First-principles data

Calculations on orthorhombic LaCo2Si4 [Pnma] with r2SCAN meta-GGA yield an enthalpy of formation of -0.54 eV atom⁻¹.

With r2SCAN meta-GGA, we obtain for orthorhombic NiRu2Pt [Pmma] a magnitude of the spin contribution to the nickel magnetic moment in the presence of SOC of 0.40 μ_B.

Calculations on tetragonal V5GaSi2 [I4/mcm] with r2SCAN meta-GGA yield a nearest-neighbour Ga–Ga distance of 2.38 Å, a nearest-neighbour V–V distance of 2.38 Å and a shortest V–Si distance of 2.49 Å.

Calculations on tetragonal Ba2Au3ZnIn4 [P-4m2] with r2SCAN meta-GGA yield a mean atomic volume of 26.2 Å^3/atom.

Calculations on tetragonal Pt4GaSn [P4/mmm] with r2SCAN meta-GGA yield a volume-specific absorption cross-section σ_abs/V of a small sphere in H₂O (400–700 nm) of 21 μm²/μm³ and a volume-specific absorption cross-section σ_abs/V of a small sphere in H₂O (700–1350 nm) of 5.2 μm²/μm³.

With r2SCAN meta-GGA, we obtain for YRh3As [I4mm] a bulk elastic modulus of 168 GPa.

With r2SCAN meta-GGA, we obtain for monoclinic Pd2HfF8 [C2/m] a shortest Hf–F distance of 1.99 Å and a shortest Pd–F distance of 2.15 Å.

Calculations on monoclinic La2Ru2Si [C2/c] with r2SCAN meta-GGA yield an elastic constant C46 of 8.1 GPa.

With r2SCAN meta-GGA, we obtain for triclinic Y4Cu7O16 [P-1] an elastic constant C24 of -5.3 GPa, an elastic constant C25 of -7.1 GPa, an elastic constant C26 of 31.1 GPa, an elastic constant C34 of -15.6 GPa, an elastic constant C35 of -2.6 GPa and an elastic constant C36 of -7.9 GPa.

Calculations on Y2VIr4Si3 [P-4m2] with r2SCAN meta-GGA yield a shortest Ir–Si distance of 2.38 Å, a shortest V–Ir distance of 2.46 Å and a shortest Y–Ir distance of 3.11 Å.

Calculations on tetragonal Cs4USe5 [I4] with r2SCAN+rVV10 yield a distance to the convex hull of 76 meV per atom, a cohesive energy per atom of 3.61 eV atom⁻¹, a theoretical density of 4.87 g/cc and a spin-orbit-corrected formation energy per atom of -1.371 eV atom⁻¹.

With r2SCAN meta-GGA, we obtain for PtAu [Cmmm] a mean Bader atomic volume of platinum of 16.7 Å3 and a mean Bader atomic volume of gold of 16.3 Å3.

Calculations on orthorhombic MgNiSn2 [Cmmm] with r2SCAN meta-GGA yield a shortest Ni–Sn distance of 2.58 Å and a shortest Mg–Ni distance of 2.77 Å.

Calculations on tetragonal CsRbUO4 [I4mm] with r2SCAN meta-GGA yield an energy separation between the two highest valence bands of 0.26 eV.

Calculations on orthorhombic TaIrSe4 [Pmn21] with r2SCAN+rVV10 yield a mean Bader atomic volume of iridium of 16.7 Å3, a mean Bader atomic volume of tantalum of 12.7 Å3 and a mean Bader atomic volume of selenium of 25.5 Å3.

Calculations on trigonal Pu3TeCl7 [P3m1] with r2SCAN+rVV10 yield a distance to the convex hull of 133 meV per atom, a cohesive energy per atom of 4.29 eV atom⁻¹, a theoretical density of 4.85 g/cc and a spin-orbit-corrected formation energy per atom of -2.185 eV atom⁻¹.

With r2SCAN meta-GGA, we obtain for orthorhombic Ag2In8Ga3 [Cmmm] an interband ε_2 at 3 eV of 6.9 and an interband ε_2 at 5 eV of 1.5.

With r2SCAN + spin-orbit coupling, we obtain for Sc4CoPt2 [R-3m] a magnetocrystalline anisotropy constant of 1.24 MJ/m³ and a magnetic anisotropy ΔE of 1.0 meV per magnetic atom.

With r2SCAN meta-GGA, we obtain for ScZr2Zn3 [P4/mmm] an elastic shear modulus of 44.7 GPa, a Young's modulus of elasticity of 117 GPa, a Poisson's ratio σ of 0.31, a theoretical density of 6.39 g/cc, a B of 102 GPa and a universal anisotropy index (5G_V/G_R + K_V/K_R − 6) of 2.2.

With r2SCAN meta-GGA, we obtain for rhombohedral Rb2SnTe3O12 [R-3m] a Te 5s orbital occupancy per atom of 0.7, an occupied Te 5s band centre relative to the VBM of -9.84 eV, a Te 5p orbital occupancy per atom of 1.3, an occupied Te 5p band centre relative to the VBM of -5.69 eV, an O 2p orbital occupancy per atom of 5.0 and an occupied O 2p band centre relative to the VBM of -2.30 eV.

Calculations on trigonal CoPd3Al6 [P3m1] with r2SCAN meta-GGA yield a reflectance at a wavelength of 450 nm of 43 %, a reflectance at a wavelength of 550 nm of 46 %, a reflectance at a wavelength of 633 nm of 47 % and a reflectance at a wavelength of 650 nm of 47 %.

With r2SCAN meta-GGA, we obtain for the 193Ir Mössbauer spectrum of tetragonal Ir2MoAl [P4/mmm] an iridium isomer shift referenced to metallic iridium of 0.49 mm/s.

Calculations on cubic Ba2MgRhO6 [Fm-3m] with r2SCAN meta-GGA yield a maximum integrated spin magnetization within an atomic sphere of 1.18 μ_B.

With r2SCAN meta-GGA, we obtain for Na5TlO4 [Pbca] an enthalpy of formation of -1.34 eV atom⁻¹.

With r2SCAN+U, we obtain for rhombohedral Sr7CaMnTi7O24 [R3m] a calculated bandgap energy of 2.16 eV.

Calculations on monoclinic Sc3Hf2Co2 [C2/m] with r2SCAN meta-GGA yield an average Sc Bader charge of 1.31 e, an average Hf Bader charge of 0.24 e and an average Co Bader charge of -2.21 e.

With r2SCAN shifted to the HSE06 gap, we obtain for rhombohedral PmSc(BO3)2 [R-3] a refractive index for 589 nm light polarised normal to the c axis of 1.83 and a refractive index at 589 nm for light polarized along c of 1.77.

Calculations on tetragonal Sc5Ga2Ge [I4/mcm] with r2SCAN meta-GGA yield a Sc 3d orbital occupancy per atom of 1.8, an occupied Sc 3d band centre relative to E_F of -1.50 eV, a Ga 4s orbital occupancy per atom of 1.2, an occupied Ga 4s band centre relative to E_F of -6.59 eV, a Ga 4p orbital occupancy per atom of 2.7 and an occupied Ga 4p band centre relative to E_F of -2.07 eV.

Calculations on tetragonal Sc2RuPt3Si4 [P-4m2] with r2SCAN meta-GGA yield a shortest Pt–Si distance of 2.35 Å, a shortest Ru–Si distance of 2.39 Å and a shortest Sc–Si distance of 3.06 Å.

With r2SCAN+rVV10, we obtain for monoclinic C7H8N4S [P21] an average C Bader charge of 0.47 e, an average H Bader charge of 0.12 e, an average N Bader charge of -1.06 e and an average S Bader charge of 0.00 e.

With r2SCAN+rVV10, we obtain for hexagonal BaLaTe2 [P63/mmc] a La quadrupolar coupling constant C_Q (absolute value) of 2.10 MHz, a La NQR frequency ν_NQR (highest line) of 0.450 MHz, a Te-site V_zz of -0.59 ×10²¹ V/m² and a tellurium electric field gradient (EFG) asymmetry parameter of 0.00.

Calculations on monoclinic Rh4Si3P [Pm] with r2SCAN meta-GGA yield a ρλ product along the least favorable axis of 80.4 ×10⁻¹⁶ Ω m².